DFT results

| crystal | space group | system | method | remark | result |
|---|---|---|---|---|---|
| Ba2 Ga1 In1 O5(001) surface | Imma | - | the study of adsorption in HSE06+D4 (starting from r2SCAN's structures) | - | adsorption energy of F by HSE06+D4 -0.037 eV |
| Hf1 N1 Zr2 | Cmc2_1 | - | r2SCAN+rVV10 | - | volume 18 Å³ per atom |
| Al1 Fe1 Ga4(112) surface | I4/mcm | - | r2SCAN meta-GGA | - | surface energy 1.1 J/m² |
| Ba2Bi2O5 | P21/c | - | DD-r2SCANH with spin-orbit coupling | - | excess of the least direct gap over the band gap by DD-r2SCANH 0.12 eV |
| In1 O9 V3 | C2/c | - | r2SCAN+rVV10 | - | shear modulus 20 GPa; Young's modulus 49 GPa |
| ordered K1.5Na0.5Se | Ibam | - | r2SCAN+rVV10 | - | binding energy of a hydrogen-like donor 93.1 meV; orbital radius of a hydrogen-like donor 10.7 Å; static permittivity that screens a point charge 7.8 |
| Dy4 Hg1 Se2 | R-3m | - | r2SCAN+rVV10 | - | bulk modulus 71 GPa |
| Ag2 F6 Pt1 | R-3 | - | r2SCAN+D4 | - | volume 14 Å³ per atom |
| N4 Ti3 Y1 | Pm-3m | - | r2SCAN+rVV10 | - | formation energy -1.8 eV per atom |
| stannite-type CuZn2GaSe4 | - | - | HSE06 with spin-orbit coupling where it matters, averaged at 300 K, over all directions | - | mean hole mass in HSE06 0.66 mₑ |
| Cu1 Ga1 O1 Se1 | P2_1/c | - | HSE06 hybrid DFT | - | calculated band gap 1.3 eV |
| Cu2 Ga3 Mg1 | Immm | - | r2SCAN meta-GGA | - | formation energy -0.1 eV per atom |
| As2 O8 Pb1 Sr2 | R-3m | - | DFT (PBEsol) | - | bulk modulus 90 GPa |
| TiCd8Sn4Ge3P16 | I-4 | - | r2SCANh | - | net magnetic moment 0.0 μB per atom |
| N1 Ti2 Zn1(150) surface | Cmcm | - | r2SCAN meta-GGA | - | adsorption energy of whole NH3 in r2SCAN -1.17 eV |
| MnRuSn4 | I422 | - | r2SCAN meta-GGA | - | bulk modulus 97 GPa |
| ordered KTe0.5Se1.5 | P2_1/c | - | r2SCAN meta-GGA | - | volume 36 Å³ per atom |
| Co2PdSe4 | Fd-3m | - | r2SCAN meta-GGA | - | density 7.05 g/cm³; energy above competing phases 8 meV/atom; cohesive energy 3.73 eV/atom; states at Fermi level 0.45 per eV per atom |
| Cs2PbTe3 | C2/m | (111) surface | r2SCAN+rVV10 | perhaps lowered by a distortion | surface energy 0.3 J/m² |
| Mg1 O6 Sr2 Te1 | I4/m | - | r2SCAN meta-GGA | - | density 5.67 g/cm³; energy above competing phases -64 meV/atom; cohesive energy 5.01 eV/atom |
| C3 P4 | P-43m | - | r2SCAN+rVV10 | - | net magnetic moment 0.0 μB per atom |
| Ba1 S3 Te1 | Pnma | Mg on the Te site (Mg(Te)) | r2SCAN+rVV10, against HSE06's band edges | - | defect's donor level, below the conduction-band bottom 1.93 eV; defect's acceptor level, above the valence-band top 1.53 eV; defect's deepest level, from the nearer band edge 1.15 eV |
| Ga1 N1 O2 Zn2 | P6_3mc | - | r2SCAN meta-GGA | - | volume 12 Å³ per atom |
| La3SnO2 | I4/mmm | (110) surface | r2SCAN meta-GGA | - | surface energy 0.9 J/m² |